Computed values

When C6N6Se3 [P21/m] is calculated with LDA (remark: doubtful), the electron effective mass is 1.48 m₀.

We ran PBEsol on Li3PSe4 [Pmn21] (-2.4% biaxial (010) strain at constant perpendicular cell length) (remark: doubtful) and found that its directionally averaged hole effective mass (harmonic mean) is 1.229 m₀.

We ran LDA on CH2ClI [Pna21] (-1% (001) biaxial strain) and found that its electron effective mass is 1.48 m₀.

When Sr2FeNbO6 (strontium iron niobium oxide) [Fm-3m] is calculated with PBEsol, the calculated band gap Eg is 0.00 eV. As measured, Sr2FeNbO6 (Fm-3m) has a band gap of 2.06 eV (cubic double perovskite).

When ZrCa2S2Se2 [I4/mmm] (external pressure of 2 GPa) is calculated with HSE06, the calculated minimum direct energy gap is 0.778 eV.

When Pt2TiSSe5 [P3m1] (+2% (0001) biaxial strain) is calculated with rev-vdW-DF2, the average volume per atom is 21.1 Å³/atom.

When Hf5N4 (hafnium nitride) [I4/m] (-3.6% biaxial (110) strain at constant perpendicular cell length) is calculated with r²SCAN (remark: doubtful: the k-mesh, or the interpolation on it, may be too coarse), the DOS within ~0.2 eV of EF is 0.420 states/eV per atom.

When ordered CsCaP0.5As0.5 [P21/m] is calculated with PBEsol, the total energy with respect to the P4mm-ordered phase is -0.486 meV per atom.

We ran PBEsol+DMFT on Fe2PtMn2Ni2 intermetallic [C2/m] and found that its largest paramagnetic-state d-shell local moment at long times is 3.231 μB and its largest instantaneous d-shell magnetic moment is 3.471 μB.

When ordered Hg0.2Zn0.8S0.6Se0.4 [I-4m2] is calculated with Stillinger-Weber (force field), the elastic stiffness coefficient c44 is 27.19 GPa, the Poisson's ratio (Voigt–Reuss–Hill average) is 0.352, the vL (polycrystal) is 4.400 km/s, the polycrystalline transverse sound velocity is 2.104 km/s and the θD from the mean sound velocity is 251.6 K.

We ran r2SCAN+SOC on ZnPb3Se2Te2 [Pmm2] and found that its calculated band gap Eg is 0.32 eV.

When CuAu2Sn4 [R-3m] is calculated with PBEsol (remark: without LO-TO splitting), the highest Γ-point phonon frequency is 202 cm^-1.